{"formula": "lanthanum scandium antimonide (LaScSb2)", "sg": "#166", "xc": "r2SCAN+rVV10", "ε′(633 nm)": 8.8, "ε2 at 633 nm": 13}
{"formula": "C18H30CoN8O10", "sg": "#2", "xc": "HSE06 hybrid DFT", "calculated smallest direct gap [eV]": 3.60}